DFT results

crystal & space group & functional & result \\
\hline
Fe2Al13 & P-1 & r²SCAN & logarithmic volume derivative of the magnetic moment 1.93; bulk modulus B 99.6 GPa \\
C20H30MnN16O4S2 & P-1 & r²SCAN+rVV10 & ΔE to next VB (same spin) 0.04 eV; energy distance to the opposite-spin VBM 1.38 eV \\
barium ruthenium nitride (BaRuN3) & No. 63 & r²SCAN & volume-normalised absorption cross-section of a small spherical particle in water over 400–700 nm 24 μm²/μm³; volume-normalised absorption cross-section of a small spherical particle in water over 700–1350 nm 4.7 μm²/μm³ \\
YAg6Al6 & Immm & r²SCAN & single-crystal elastic constant C44 35.3 GPa; single-crystal elastic constant C55 49.2 GPa; single-crystal elastic constant C66 44.0 GPa \\
potassium samarium terbium telluride (K4Sm3TbTe8) & No. 166 & r²SCAN+rVV10 shifted to the HSE06 gap & static index of refraction (electronic only) 2.52; electronic part of the relative permittivity (εel) 6.34; refractive index at a wavelength of 589 nm 2.86; birefringence Δn at long wavelengths 0.185; birefringence (λ = 589 nm) 0.350; threshold energy for direct absorption of 1 per micrometer 2.70 eV \\
Sc10Sb3Te3 & No. 189 & r²SCAN & average QTAIM atomic volume of Sc 14.4 Å³; average QTAIM atomic volume of Sb 37.6 Å³; average QTAIM atomic volume of Te 36.0 Å³ \\
RbAlTi2O6 & C2/c & r²SCAN shifted to the HSE06 gap & static index of refraction (electronic only) 1.81; electronic part of the relative permittivity (εel) 3.29; refractive index at a wavelength of 589 nm 1.85; birefringence Δn at long wavelengths 0.065; birefringence (λ = 589 nm) 0.072; Abbe number Vd 30 \\
Mn3Pd5 intermetallic & No. 65 & r²SCAN & single-crystal elastic constant C44 77.6 GPa; single-crystal elastic constant C55 91.4 GPa; single-crystal elastic constant C66 97.5 GPa \\
NpRb3Sb3Se8 & No. 166 & r²SCAN+rVV10 & distance to the convex hull 31 meV/atom; E_coh per atom 3.45 eV/atom; density 5.11 g/cm^3; energy of formation including the spin-orbit interaction -0.945 eV/atom \\
CaLaFeCrO6 & Pc & r²SCAN+U & average iron spin moment with its induced spin polarisation included 5 μB; average chromium spin moment with its induced spin polarisation included 2 μB \\
Cs3Sr2PaO6 & C2/m & r²SCAN & me* 0.69 m_0 \\
NaTlAl2Cl8 & R-3 & HSE06 & theoretical smallest direct gap 6.63 eV; theoretical electronic band gap Eg with SOC included 6.02 eV; theoretical min. direct gap (incl. SOC) 6.02 eV \\